formula  space group  method  result
tetragonal Mg$_2$PtCu  P4/mmm  r2SCAN  N(E$_F$) with SOC 0.34 per eV per atom; cohesive energy E$_c$ including the spin-orbit interaction 3.59 eV atom⁻¹
tetragonal Sr$_2$ZnIn$_7$  P$\bar{4}$m2  r2SCAN  average Bader charge of Sr 1.41 e; average Bader charge of Zn -0.23 e; average Bader charge of In -0.37 e
monoclinic Sr$_2$V$_3$O$_9$  Cc  r2SCAN+U  single-crystal elastic constant C44 33.9 GPa; single-crystal elastic constant C55 60.1 GPa; single-crystal elastic constant C66 28.2 GPa; single-crystal elastic constant C15 -17.8 GPa; single-crystal elastic constant C25 2.3 GPa; single-crystal elastic constant C35 -7.4 GPa
cubic RhIrP  F$\bar{4}$3m  r2SCAN  volume-normalised absorption cross-section of a small spherical particle in water over 400–700 nm 17 μm²/μm³; volume-normalised absorption cross-section of a small spherical particle in water over 700–1350 nm 7.8 μm²/μm³
cubic Mo$_6$AlSn  Pm$\bar{3}$  r2SCAN  theoretical E$_{gap}$ with SO coupling 0.00 eV
orthorhombic K$_2$AlF$_5$·H$_2$O  Cmcm  r2SCAN  magnitude of the Al quadrupole coupling constant 9.76 MHz; position of the highest-frequency peak in the aluminum NQR spectrum 2.90 MHz; electric field gradient V$_{zz}$ at O -13.6 ×10²¹ V/m²; EFG asymmetry (O) 0.88; magnitude of the O quadrupole coupling constant 8.43 MHz; position of the highest-frequency peak in the oxygen NQR spectrum 2.27 MHz
MnAuF6  C2/c  r2SCAN+U  size of the spin moment per manganese atom with spin-orbit interaction included 2.59 μ_B; size of the spin moment per gold atom with spin-orbit interaction included 0.50 μ_B
cubic K$_4$AgNp$_3$O$_{12}$  Im$\bar{3}$m  r2SCAN  n-type DOS effective mass 29 mₑ; effective density of states at the conduction band edge at 300 K 3.8e+21 cm⁻³; energy difference from the first conduction band to the next with the same spin 0.46 eV; hole effective mass 27 mₑ; valence band DOS mass 33 mₑ; VB effective density of states at 300 K 4.8e+21 cm⁻³